DFT results

r2SCAN predicts that SnZr4C3 (P63/mmc, #194) has a plasma frequency ωp of 3.94 eV, an rms electron group velocity at EF of 5.80 ×10⁵ m/s, a ρ·λ of 20.1 ×10⁻¹⁶ Ω m², a smallest principal plasma frequency of 3.71 eV, a Drude plasma energy (maximum over directions) of 4.05 eV and a ρλ along the most favorable axis of 19.3 ×10⁻¹⁶ Ω m². r2SCAN gives HfNiSi (Pnma) a Ni–Si nearest-neighbor distance of 2.34 Å and a Hf–Si nearest-neighbor distance of 2.69 Å. r2SCAN+rVV10 gives Y3Se4 (C2/m) a second-order elastic constant C44 of 31.3 GPa, a second-order elastic constant C55 of 36.3 GPa, a second-order elastic constant C66 of 48.1 GPa, a second-order elastic constant C15 of 3.5 GPa, a second-order elastic constant C25 of -7.5 GPa and a second-order elastic constant C35 of 23.8 GPa. r2SCAN gives Pt2Mo (Cmcm, #63) a calculated bandgap of 0.00 eV. r2SCAN gives Zn3PtCa2 (P63/mmc, #194) a Pt 5d electron count per atom (filled states) of 9.4, an EF-referenced center of mass of the occupied Pt 5d partial DOS of -3.28 eV, a Zn 3d electron count per atom (filled states) of 10 and an EF-referenced center of mass of the occupied Zn 3d partial DOS of -7.34 eV. r2SCAN predicts that sodium rhodizonate (NaC3O3) has a C–O nearest-neighbor distance of 1.24 Å and a Na–O nearest-neighbor distance of 2.45 Å. r2SCAN gives NdTlP4O12 (P21/c, #14) a volume of 14.0 Å3/atom. r2SCAN+U+rVV10 gives CuCrN4H12O4 (C2/c, #15) an average volume of copper atoms by Bader partitioning of 10.1 Å³, an average volume of chromium atoms by Bader partitioning of 7.5 Å³, an average volume of oxygen atoms by Bader partitioning of 17.3 Å³, an average volume of nitrogen atoms by Bader partitioning of 14.6 Å³ and an average volume of hydrogen atoms by Bader partitioning of 3.0 Å³. r2SCAN gives ZnPt2PdSc2 (Ibam, #72) a plasma frequency ωp of 3.06 eV, an rms electron group velocity at EF of 3.62 ×10⁵ m/s, a ρ·λ of 20.5 ×10⁻¹⁶ Ω m², a smallest principal plasma frequency of 2.39 eV, a Drude plasma energy (maximum over directions) of 3.53 eV and a ρλ along the most favorable axis of 15.7 ×10⁻¹⁶ Ω m². r2SCAN+rVV10 gives HfSc2K2Te6 (C2/m, #12) a ΔEf of -1.34 eV per atom. r2SCAN predicts that Ag2CuMg8 (C2/m, #12) has an imaginary part of the interband dielectric function at 0.5 eV of 99, an imaginary part of the interband dielectric function at 0.75 eV of 56, an imaginary part of the interband dielectric function at 1 eV of 29, an imaginary part of the interband dielectric function at 1.25 eV of 25, an imaginary part of the interband dielectric function at 1.5 eV of 36 and an imaginary part of the interband dielectric function at 2 eV of 16. r2SCAN predicts that InNi6Si (P4/mmm, #123) has a Ni 3d electron count per atom (filled states) of 8.9, an EF-referenced center of mass of the occupied Ni 3d partial DOS of -1.94 eV, an In 5s electron count per atom (filled states) of 1.3, an EF-referenced center of mass of the occupied In 5s partial DOS of -6.67 eV, an In 5p electron count per atom (filled states) of 2.4 and an EF-referenced center of mass of the occupied In 5p partial DOS of -4.10 eV. r2SCAN gives ordered Fe3Ge0.5Si0.5 (P4/mmm, #123) a zz component of the Ge electric-field-gradient tensor in its principal axis system of -1.18 ×10²¹ V/m², a quadrupole asymmetry parameter for germanium of 0.00, a Ge quadrupolar coupling magnitude of 5.61 MHz, a highest zero-field quadrupole resonance frequency of the Ge nuclei of 0.934 MHz, a zz component of the Si electric-field-gradient tensor in its principal axis system of -0.28 ×10²¹ V/m² and a quadrupole asymmetry parameter for silicon of 0.00. r2SCAN+rVV10 shifted to the HSE06 gap gives C15H13F2NO4 (P-1) a direct absorption edge (α = 1 μm⁻¹) of 3.42 eV, a calculated onset–gap separation (E_onset − E_gap) of 0.08 eV, a direct absorption edge (α = 10 μm⁻¹) of 3.51 eV, a direct contribution to the absorption coefficient at 589 nm of 0.00 per μm and a theoretical maximum power conversion efficiency of a 0.5 μm thick solar cell from direct absorption of 1.6 %. r2SCAN gives ZrFe6Sn6 (P6/mmm) a bulk modulus B of 114 GPa. HSE06 gives MoVSe4 (P-6m2, #187) a calculated smallest direct band-gap energy Eg,dir of 0.53 eV.